With r²SCAN, we obtain for tetragonal Ba3Se6Ti2 [I4/mmm] (on the lattice of Ba3Ti2S6) (remark: without LO-TO splitting) a highest Γ-point phonon frequency of 323 1/cm. Calculations on BaCa2O3 [Immm] with AM05 (remark: without LO-TO splitting) yield a highest Γ-point phonon frequency of 391 1/cm.